DFT results

r2SCAN meta-GGA run on Co3Ru in P-6m2 finished: G = 112 GPa, Young's modulus = 292 GPa
r2SCAN meta-GGA run on HfTi5Cr6Ge6 in P-62m finished: ΔH_f = -0.4 eV per atom
HSE06 hybrid DFT run on Cu3 S3 Tl1 Zn1 in Pmm2 finished: calculated E_g = 1.6 eV
r²SCANh run on Ba1 Bi4 Lu2 O18 Sr4 in P2_1 finished: cell volume per atom = 15 Å³/atom
r2SCAN meta-GGA run on Nb3 U1 in P2/m finished: volumetric mass density = 11.53 g/cc, formation energy ΔE_cp relative to the most competing phases = -5 meV atom⁻¹, energy of cohesion = 6.20 eV per atom, DOS(E_F) = 1.25 per eV per atom
r2SCAN meta-GGA run on Na4RuO4 in I4/m finished: cell volume per atom = 14 Å³/atom
r2SCAN meta-GGA run on Cu1 O5 Zr2 in Cc finished: largest local moment = 0.60 μB, J_s = 0.00 T, energy gain of the FM state over the most stable alternative spin configuration = -60 meV per magnetic atom
r2SCAN meta-GGA run on Ir1 Mg1 O6 Sr3 in R-3c (remark: the magnetic order is undecided) finished: net spin moment = 0.1 μ_B/atom
PBEsol+DMFT at 600 K run on N7 Ti4 V4 in I4/mmm, double counting: following, bands: pbesol, kelvin: 600 finished: magnetic-ion character at the poorer band edge in DMFT, set to 0 if gapless or if a wide band determines the gap = 0.00 %
r2SCAN meta-GGA run on Ca1 Co4 Nd2 Sr1 in Pm finished: cell volume per atom = 26 Å³/atom
r2SCAN meta-GGA run on Al1 Cu1 Mn2 in Fm-3m finished: net spin moment = 0.0 μ_B/atom
r2SCAN meta-GGA run on Al3 Ge1 Ni1 in R3m finished: cell volume per atom = 17 Å³/atom